Computed values

Within DFT (r2SCAN), VMo$_4$Ir$_5$(110) surface in P4/mmm, #123 (slab thickness = 5.8 Å) is found to have a mean distance to the nearest neighbour of 2.659 Å, a distance between the film's outermost nuclei of 3.817 Å and a shortest distance between two atoms of 2.579 Å.
Na substituting for Si in BaSi2 in P4332 (1 in 16) was studied in DFT (r2SCAN), where its lattice constant a equals 6.808 Å, its mean distance from the doped site to its 3 nearest neighbours equals 2.739 Å and its change in volume per atom equals 3.174 %.
Within vdW-DF-cx, a manganese atom occupying a germanium lattice site in scheelite ZrGeO$_4$ (1/4 substitution) is found to have a net spin moment of the cell of 3 μB and a largest spin moment on one atom of 2.525 μB.
Within r²SCAN-L, Cu substituting for Ni in Mg2NiO4 in Imma (1 in 4) is found to have a computed gap between filled and empty levels of 0.000 eV.
CdPbHg$_2$Zn$_2$S$_6$ in P1, #1 was studied in PET-OMAD-S+D3(BJ) (machine-learned potential), where its bulk modulus equals 59 GPa.
Within DFT (PBEsol), MgAg2SiTe4 in I-42m is found to have an elastic Debye temperature of 174.7 K.
A neutral gallium-site vacancy (next to 1 In and 3 S) in InGa$_3$Se$_2$S$_2$ in P-3m1, #164 (supercell size: 48 atoms) was studied in r²SCAN+rVV10 (remark: doubtful), where its net spin moment of the cell equals 0.375 μB and its largest spin moment on one atom equals 0.031 μB.
Within rev-vdW-DF2, Sr$_2$Au$_6$Ge$_3$ in P31m, #157 is found to have a density of states within about 0.4 eV of the Fermi level of 0.397 states/eV per atom.